{"formula": "m-HfO2", "case": "Si_Hf-H_i pair, charge +1, atom: Si with 4 O at 1.63 to 1.69 Å, part of the defect", "xc": "HSE06 ΔSCF on r2SCAN geometries", "remark": "such values missed their lab check; the frozen core may make Si's shifts 10 to 20% too large", "Si 2p core-level binding energy shift relative to substitutional Si on the Hf site in charge state 0 [eV]": 0.00}
{"formula": "Cl-covered Ge(111) with one adatom bound to each topmost Ge", "case": "etch step (*Ge)3GeCl + NH3(g) → (*Ge)3Ge(NH2) + HCl(g) (NH3 replacing Cl), 1.25 nm² cell", "xc": "r2SCAN+rVV10", "remark": "not checked against measurements", "pre-reaction adsorption energy (negative = favorable) [eV]": -0.14}
{"formula": "Ti", "sg": "P6_3/mmc", "case": "(11-24) face, unreconstructed, vicinal to (0001)", "xc": "DFT (PBEsol)", "remark": "not checked against measurements", "surface energy γ [J m⁻²]": 2.28, "measured": "Ti (Im-3m): mean surface energy = 1.7 J/m² (high temperature, near melting point)"}
{"formula": "amorphous SiO2 with 4.1 OH per nm², carrying the product of O-H* + MoOF4 → O-MoOF3* + HF", "case": "H2 adsorbed, 1.45 nm² cell", "xc": "transition-state theory on HSE06-D3(BJ)//r2SCAN+rVV10", "remark": "not checked against measurements; one patch of a glass that a learned potential made; the slab has a lower form", "Arrhenius E_des for intact molecular desorption at 250 °C [eV]": 0.03, "log10 of the molecular desorption rate constant in s⁻¹ at 150 °C": 11.9, "log10 of the molecular desorption rate constant in s⁻¹ at 250 °C": 11.9, "log10 of the molecular desorption rate constant in s⁻¹ at 350 °C": 12.0, "log10 of the molecular desorption rate constant in s⁻¹ at 450 °C": 12.0}
{"formula": "amorphous Ga-Zn-O with Ga:Zn = 1:2", "case": "Ga atom (with a share of the trapped electrons; neighbours O at 1.85, 1.91 and 1.99 Å; nearest metal Ga at 2.42 Å; 1.72 Å from the defect) at an O vacancy (charge 0; the missing O was bonded to 2 Ga and 2 Zn; nearest metals Ga at 1.6 Å, Ga at 1.7 Å, Zn at 2.6 Å, Zn at 2.8 Å and Zn at 3.3 Å)", "xc": "r2SCAN meta-GGA", "remark": "a learned potential made the glass; includes a lasting rearrangement of the glass", "defect-induced increase in the s-electron population of the atom's sphere": 0.12}
{"formula": "oxygen-vacancy–hydrogen complex near the interface of an amorphous HfO2 film on amorphous InGaZn4O7", "case": "0.6 Å into the amorphous InGaZn4O7 from interface 1", "xc": "HSE06 hybrid DFT", "remark": "one site in one model; one charge is only metastable; the passivant doesn't stay bonded at the defect; a nearby site is lower; a lower state of another sort isn't counted; includes a wider rearrangement of the stack; its depth differs with its charge; this method missed its lab check", "trap energy E_T − E_V for the +3/+2 transition, with respect to the a-InGaZn4O7 valence band [eV]": 4.93}
{"formula": "Si dangling bond (backed by three C) with P in place of the Si near the interface of SiO2 on the polar faces of 4H-SiC (model 3)", "case": "0.7 Å into the 4H-SiC from interface 1, the Si face, (0001), of 4H-SiC against SiO2", "xc": "r2SCAN meta-GGA", "remark": "one site in one model; the same calculation in HSE06 missed its lab check", "thermodynamic charge-state transition energy (+1/0) measured from the valence band top of 4H-SiC [eV]": 0.35}
{"formula": "the aqueous cleavage of the Ga-N bond of GaCl2(H2O)-NH2 (a cluster model of GaN) by OH⁻", "case": "3 further explicit waters, etchant at 1 mol/L, hydrolysis", "xc": "ωB97M-V/SMD//B3LYP-D4", "remark": "this method missed its lab check; the metal has fewer neighbors than in many solids, so may react far more easily than its film; the metal may hold too few waters; ωB97M-V's barriers on metals are below measured ones", "Gibbs free energy barrier at 25 °C (largest rise from the reactants or any preceding minimum) [kJ/mol]": 25.9, "log₁₀(k_TST/s⁻¹) per bond (25 °C, [etchant] = 1 M)": 8.3}